{"formula": "Na2Al2P2S", "sg": "C2/m, #12", "xc": "HSE06", "calculated smallest direct gap [eV]": 3.028}
{"formula": "Pt2Cu3", "sg": "R-3m, #166", "xc": "MACE-MPA-0 (machine-learned potential)", "lowest optical phonon at the zone centre (negative if imaginary) [cm⁻¹]": 44.78}
{"formula": "Mg2Ta2Ti", "sg": "I4/mmm, #139", "xc": "mBEEF", "formation energy [eV per atom]": 0.2}
{"formula": "Au5Sn", "sg": "C2/m, #12", "xc": "PBEsol", "calculated band gap [eV]": 0.0, "experiment": "Au5Sn (R32): band gap = 0 eV (a metal, no gap)"}